Computed values

formula; space group; case; method; remark; result; observed
Lu2OSeF2; R-3m, #166; +2% biaxial strain in the (11-20) plane; r2SCAN+SOC; -; volume 15.1 Å³/atom; -
Ta3Mn2Fe; P4/mmm, #123; -; r²SCAN; -; "transverse speed of sound in a polycrystal 2.811 km/s; elastic Debye temperature 386.4 K"; -
Cs2SiP2; Ibam, #72; on the lattice of Cs2GeP2; HSE06; -; computed smallest direct gap 2.470 eV; -
FrCs4HBr4; I4/m; +1.5% uniaxial strain along [100]; PET-MAD-S 1.6 (machine-learned potential); -; lowest optical phonon at the zone centre (negative if imaginary) -29.13 cm⁻¹; -
rhombohedral Al4C3; R-3m, #166; +5.4% shear strain between [0001] and [11-20]; r²SCAN; -; "lowest optical phonon at the zone centre (negative if imaginary) 171.7 cm⁻¹; mean electronic relative permittivity 7.294; long-wavelength refractive index (mean over directions) 2.701"; unstrained Al4C3 (hexagonal, R-3m): refractive index = 2.7 (at 589 nm)
ordered Y3Sn0.5Ge0.5C; Fm-3m, #225; -; r²SCAN; -; "density of states within about 0.4 eV of the Fermi level 0.408 states/eV per atom; highest zone-centre vibration of the computed cell 500.3 cm⁻¹; energy of mixing from Y3SnC and Y3GeC in the Pm-3m structure 3.746 meV/atom"; -
KRbIn2As2O; Cm, #8; -; PBEsol; -; computed band gap 0.77 eV; -
Ta3Zr2CN4; P3m1; on the lattice of Ta3Nb2CN4; PBEsol; doubtful; resistivity from phonons at 300 K (along c) 203.2 μΩ cm; -
CoCu2Sn2; P3m1, #156; at 16 GPa; LDA; -; volume 14.2 Å³/atom; -
KLiMg2As2; P4mm; -; rMGGAC; -; mean electron effective mass 0.41 m_e; -
TaTiPd2; P4mm, #99; -; r2SCAN+SOC; -; formation energy -0.49 eV/atom; -
NaAg3ZrSe4; P-43m, #215; -; r²SCAN; -; mean electron effective mass 0.30 m_e; -
Fr2K2OBr2; I4/mmm, #139; -; PBEsol; -; formation energy -1.52 eV/atom; -
LaSnP2; P4/mmm, #123; -; PBEsol; -; volume 24.7 Å³/atom; -
Heusler Co2MnGa; Fm-3m, #225; -; HSE06; doubtful; volume 13.5 Å³/atom; -
Ti3RePd2; P4/mmm, #123; on the lattice of Ti3ReNi2; PBEsol; -; computed band gap 0.00 eV; -
Ca4Ag3AuP4; Imm2, #44; -; PBEsol; -; volume 20.2 Å³/atom; -
ZrP2O6F2; P-3m1, #164; -; LDA; -; volume 13.0 Å³/atom; -
ordered Mg0.25Cd0.75Te; Pmm2, #25; +2.4% shear strain between [001] and [010]; PET-OMat-S (machine-learned potential); without LO-TO splitting; highest zone-center phonon frequency 242 cm-1; -
Ta2CN; Cmc2_1, #36; -; OFR2; -; formation energy -0.87 eV/atom; -
Nb4ZnAlN2; P-6m2, #187; -; HSEsol; -; computed band gap 0.00 eV; -
ordered MgSiP0.5Sb0.5As; C2, #5; +3% biaxial strain in the (001) plane, other dimensions held; DD-RSH-CAM; -; computed smallest direct gap 1.548 eV; -
Ge5C3; R3m, #160; -; GFN1-xTB (tight binding); -; lowest optical phonon at the zone centre (negative if imaginary) 45.36 cm⁻¹; -
Lu2Sc4Bi3Te3; C2/m, #12; -; PBEsol; -; formation energy -0.96 eV/atom; -
ordered Cd0.25Hg0.25Zn0.5Se; P3m1, #156; at 6 GPa; Stillinger-Weber (force field); -; lowest optical phonon at the zone centre (negative if imaginary) 44.31 cm⁻¹; -
NaVI3; P6_3/mmc, #194; -; r²SCAN; not the ground state; lowest optical phonon at the zone centre (negative if imaginary) -78.50 cm⁻¹; -
Ti3Ag; Pm-3n, #223; -1% biaxial strain in the (001) plane; HISS; -; computed band gap 0.00 eV; -
rhombohedral LaGaO3; -; -; AM05; -; "mean electronic relative permittivity 5.027; long-wavelength refractive index (mean over directions) 2.242; birefringence (extraordinary less ordinary index) -0.062"; -
ordered Al0.25Sc0.25In0.5N; Cmmm, #65; -; rVV10; doubtful: it includes the strain energy of another functional's geometry; formation energy -0.54 eV/atom; -
KNbO3; P4mm, #99; -4.5% uniaxial strain along [001], other dimensions held; optB88-vdW; -; "energy relative to the unstrained cell 21.30 meV/atom; uniaxial stress, positive in tension -14.68 GPa"; -
CaHfPt2Al; I-4m2; -; PBEsol; -; "density of states within about 0.2 eV of the Fermi level 0.673 states/eV per atom; Drude plasma energy (mean over directions) 3.911 eV; Drude plasma energy (in the basal plane) 4.106 eV; Drude plasma energy (along c) 3.488 eV; resistivity times mean free path, ρλ (mean over directions) 14.31 10⁻¹⁶ Ω m²; resistivity times mean free path, ρλ (in the basal plane) 13.12 10⁻¹⁶ Ω m²"; -
RbSrCO3F; P-6m2, #187; +1% biaxial strain in the (10-10) plane; PBEsol; -; "lowest optical phonon at the zone centre (negative if imaginary) 79.30 cm⁻¹; mean electronic relative permittivity 2.434; long-wavelength refractive index (mean over directions) 1.560"; -